Computed values

r2SCAN gives bismuth diffusion via vacancies in hexagonal zirconium (P6_3/mmc) (substitutional on the Zr site, paired with V_Zr) a magnetic moment of Bi (in the lowest state) of 0 μB, a relaxation volume (in the lowest state) of -10.4 Å³ and a shortest Bi-Zr distance (in the lowest state) of 3.14 Å.